crystal  symmetry  method  result
Na2LaBiTe4  P2/m  HSE06  theoretical band-gap energy 1.79 eV
La₄Pt  I4/m, tetragonal  r2SCAN  L* 84; a* -1; color parameter b* 5; CIELAB chroma C* 5
TiPd₆Ag  P4/mmm, tetragonal  r2SCAN  Fermi-level DOS projected onto Ti 3d orbitals (per eV per Ti atom) 0.67; Fermi-level DOS projected onto Pd 4d orbitals (per eV per Pd atom) 0.70; Fermi-level DOS projected onto Ag 4d orbitals (per eV per Ag atom) 0.12
RbNiAsF₆  P3, trigonal  r²SCAN+U  per-atom electron population of the occupied As(4p) states 1.2; occupied As 4p band center relative to the valence band maximum -5.17 eV; per-atom electron population of the occupied F(2p) states 5.6; occupied F 2p band center relative to the valence band maximum -3.58 eV
TaNi₈Rh₆  P1̄, triclinic  r2SCAN  density of electronic states at εF 0.95 per eV per atom
Y4Ge3S12  R3c  HSE06  theoretical Eg (direct) 3.01 eV; theoretical Eg (with SOC) 2.92 eV
Zr₄AuC₂As  P6̄m2, hexagonal  r2SCAN  volume-specific absorption cross-section σ_abs/V of a small sphere in H₂O (400–700 nm) 14 μm²/μm³; volume-specific absorption cross-section σ_abs/V of a small sphere in H₂O (700–1350 nm) 7.4 μm²/μm³
Y₆CSe₃S₂  C2/m, monoclinic  r2SCAN  R at λ = 450 nm 21 %; R at λ = 550 nm 17 %; R at λ = 633 nm 43 %; R at λ = 650 nm 48 %
AgHg₂GaS₄  I4̄2m, tetragonal  GW (G₀W₀@r²SCAN)  quasi-particle pole strength at the valence band top 0.73; Z_CBM 0.77
C12H18N4  P21/c  r²SCAN+rVV10 shifted to the HSE06 gap  photon energy at which the direct absorption coefficient reaches 1 μm⁻¹ 4.12 eV; theoretical absorption onset relative to the band gap 0.07 eV; photon energy at which the direct absorption coefficient reaches 10 μm⁻¹ 4.12 eV; 589 nm absorption coefficient due to k-conserving transitions 0.00 per μm; photovoltaic efficiency limit of a 0.5 μm film from direct optical transitions 0.0 %
Sc6IrBi2  P-62m  r2SCAN  net spin moment μS from a spin-orbit calculation 3.00 μB per formula unit
CaCr₄C₄  I4/m, tetragonal  r2SCAN  L* 74; a* 1; color parameter b* 6; CIELAB chroma C* 7
BaPd₂As₂  P2₁/m, monoclinic  r2SCAN  mean atomic volume 21.2 A^3/atom
Y₃Ir₂Cu₂Si₄  Immm, orthorhombic  r2SCAN  per-atom electron population of the occupied Si(3p) states 3.1; occupied Si 3p band centre relative to EF -3.53 eV
BaNi2Sn  R-3m  r2SCAN  shortest Ni–Sn bond length 2.55 angstrom; shortest Ba–Ni bond length 3.09 angstrom
Ca₃FeScSi₃O₁₂  Ia3̄, cubic  r²SCAN+U  average Bader volume of Ca 11.2 Å³; average Bader volume of Fe 7.6 Å³; average Bader volume of Sc 8.0 Å³; average Bader volume of Si 2.9 Å³; average Bader volume of O 13.9 Å³